Calculated properties

Sc-site Te in Sc4C3 in I-43d (site fraction 1/16) was studied in TPSS (remark: doubtful: it includes the strain energy of another functional's geometry), where its substitution energy equals 4.3 eV.